* bare GaAs (110) substrate, C atom (bonded to 2 H, C and S) of intact adsorbed EtSH, 0.74 nm⁻² coverage: r²SCAN ΔSCF on r²SCAN+rVV10 geometries (remark: its lab check passed, but had no case like this; less sure, as electrons probably drifted into a level that the hole pulls down) core-level C 1s binding energy (from the vacuum level of the adsorbate-free surface, calibrated to one measured line) 290.77 eV
* hydroxylated monoclinic HfO2(-111), with 2.3 terminal OH and 2.3 bridging OH per nm², C atom (in C3H5O2; bonded to 3 H and C) of reacted EtCOOH (split into C3H5O2 (on Hf) and H (on O)), coverage 0.76 per nm²: r²SCAN on r²SCAN+rVV10 geometries (remark: other products may be lower) Bader charge of C (ground state) 0.06 e, Bader charge of C (with the core hole, counting its charge) -1.11 e, adsorbate's gain of Bader electrons with the core hole (which overstates the charge transfer) 0.10
* trigonal silicon dioxide (SiO2) (space group P3121), α-quartz type, equibiaxial tensile strain in the (11-20) plane, relaxed along the plane normal: r2SCAN volume change (at 0.8% biaxial strain) 1.4 %, volume change (at 2% biaxial strain) 3.7 %, volume change (at 4% biaxial strain) 8.0 %, volume change (at 4.5% biaxial strain) 9.2 %, volume change (at 5% biaxial strain) 10.4 %, volume change (at 6% biaxial strain) 11.8 %
* GaN(10-10), with one NH2 on each top Ga and one H on each top N, etch step *NH + HCl(g) → Cl (on 1 Ga) + *NH-H (HCl splitting its H-Cl bond), 0.99 nm² cell: rev-vdW-DF2//r²SCAN+rVV10 (remark: not checked against measurements; a barrierless path may exist; a higher saddle may lie on the way; the saddle covers only a later part of the step) activation barrier (from the start of the path) 0.38 eV, transition-state energy (relative to the separated reactants) 1.12 eV, overall barrier (largest rise from any state to a later one) 1.12 eV
* MoSi2 (space group I4/mmm), Cu on Si's site, rich limits set by the pure elements or spontaneous vacancies, ignoring other compounds: PBEsol on r²SCAN geometries (remark: not checked against measurements; may not be converged with the cell's size) solution energy (Mo-rich, Cu from bulk Cu) 0.62 eV, solution energy (Si-rich, Cu from bulk Cu) 1.52 eV
* orthorhombic Ru2Si (space group Pnma), substrate-free layer, 0.99 nm thick, parallel to the (001) plane, atomic layers: 16, termination: Si on Ru (both faces), unrelaxed first interlayer spacing: 0.24 Å, temperature: 300 K, current direction: [100]: r2SCAN (remark: not checked against measurements) ballistic conductance per width 5.11 G₀/nm, ballistic conductance per cross-sectional area 0.401 ×10¹⁵ S/m², ratio to the bulk's ballistic conductance per area 0.801, ratio to the bulk's conductivity (at the same constant relaxation time) 0.698
* amorphous InGaZnO_x (In/Ga/Zn molar ratio 1/3/2), O atom (bonded to 1 In and 2 Ga; 2.95 Å from the defect) at an O vacancy holding one H (charge -1; as H on metal; the missing O was bonded to 3 Ga and 1 Zn; nearest metals Ga at 2.0 Å, Ga at 2.2 Å, Ga at 2.4 Å, Zn at 2.4 Å and Ga at 3.0 Å): r2SCAN (remark: not checked against measurements; a learned potential made the glass; it may ionize in a larger cell; metals trap two of the electrons, and in HSE06 such forms are almost never as stable as charge +1; includes a lasting rearrangement of the glass; without the cell's charged background, about 0.2 eV higher per unit of positive charge; with the core hole its sign may differ) initial-state O 1s binding-energy shift (relative to its element's mean in the defect-free film) 0.11 eV, initial-state O 1s binding-energy shift (relative to the same atom without the defect) -0.15 eV
* SiH4 adsorbed on θ-TaN(0001), with a full layer of NH in the places of the next N, coverage 1.12 per nm², intact: r²SCAN+rVV10 (remark: an idealized termination) net Bader charge on the adsorbate 0.00 e, work function change on adsorption 0.04 eV
* cubic diamond (carbon), interstitial cobalt (Co_{i}) diffusion, path: the lowest for long-range travel, charge 0: r2SCAN (remark: a rival form or path lies close; this method missed its lab check) migration barrier at a hydrostatic volume change of -1.5% 0.382 eV, migration barrier at a hydrostatic volume change of +1.5% 0.437 eV, migration barrier at -2% biaxial strain in the (001) plane in the most favourable orientation 0.292 eV, migration barrier at +2% biaxial strain in the (001) plane in the most favourable orientation 0.425 eV, migration barrier at -1% strain under uniaxial stress along [110] in the most favourable orientation 0.290 eV, migration barrier at +1% strain under uniaxial stress along [110] in the most favourable orientation 0.304 eV
* tetragonal tantalum trialuminide (Al3Ta) (space group I4/mmm), (213) surface plane, outer planes as cut: Ta/Al/Al/Al at depths of 0.0/0.4/0.7/1.1 Å, axes: 3.8 × 3.8 × 8.6 Å: rev-vdW-DF2 (remark: not checked against measurements) surface energy (at mid-range chemical potentials) 2.6 J/m², surface energy (Al-poor limit) 2.5 J/m², surface energy (Al-rich limit) 2.8 J/m²
* Pca2₁ Hf0.5Zr0.5O2 with 6.25% Sc on cation sites, compensated by vacancies on 1.56% of O sites, film constrained in plane to the (111) net of the polar phase, biaxially strained by -1%, own lowest-energy orientation, alloy modeled by one Hf15Zr15Sc2O63 SQS: r2SCAN (remark: not checked against measurements) energy relative to the polar Pca21 film -0.6 meV per formula unit
* cubic Al2Ca (space group Fd-3m), C_{i}: LAK + defect scattering theory (remark: not checked against measurements) residual resistivity in the dilute limit 15.9 μΩ cm per at.%
* bare W(110), reaction Hf(OtBu)4 → C16H35HfO4* + H* (by C-H scission; Hf(OtBu)4 = tetrakis(tert-butoxo)hafnium) at a full inhibitor layer of butylphosphonic acid (bound by BuPO3H2 → PC4H10O3* + ½ H2; 5.4 per nm²), 1.48 nm² cell: rev-vdW-DF2//r²SCAN+rVV10 (remark: not checked against measurements; a surface atom is drawn up, over an unknown barrier; from a constrained structure, not a true saddle) transition-state energy (relative to the separated reactants) 7.61 eV, activation barrier (from the adsorbed state) 8.35 eV, shift of the transition-state energy by the inhibitor (inhibited less uninhibited surface, each at its best site) 9.84 eV
* 4H-elemental silver, r²SCAN geometry: r²SCAN + Boltzmann transport with a constant mean free path (remark: not checked against measurements) transverse orbital magnetoresistance Δρ/ρ (averaged over three axes, with field times mean free path at 100 T nm) 0.50 %, transverse orbital magnetoresistance Δρ/ρ (averaged over three axes, with field times mean free path at 1000 T nm) 8.9 %, longitudinal orbital magnetoresistance Δρ/ρ (averaged over three axes, with field times mean free path at 100 T nm) 0.050 %, longitudinal orbital magnetoresistance Δρ/ρ (averaged over three axes, with field times mean free path at 1000 T nm) 1.2 %
* bare RuAl (110) substrate, F atom (in FS; bonded to S) of reacted SF4 (split into FS (on Ru), F (on Al) and 2 × F (on Al and Ru)), 1.00 nm⁻² coverage: PBEsol ΔSCF on r²SCAN+rVV10 geometries (remark: its lab check passed, but had no case like this; other products may be lower) core-level F 1s binding energy (from the Fermi level, calibrated to one measured line) 683.69 eV
* one Zn adatom on free-standing graphene containing a V3 triple vacancy, adsorption site, 69-atom periodic sheet: r²SCAN+rVV10 work function (on the atom's side) 4.42 eV